Simulation summary

We ran HSE06+D3 on In2(NH2)S2F (C2/m) and found that its average volume per atom is 14.7 A^3/atom.